HSE06+D3 predicts that 4H-stannic sulfide in P6_3mc, hexagonal has a lowest zone-center optical phonon frequency (negative if imaginary) of 21.87 1/cm.
r2SCAN gives tetragonal RuHf2 in P4/mmm, tetragonal (keeping the Ta2Ru lattice) a lowest zone-center optical phonon frequency (negative if imaginary) of 73.98 1/cm.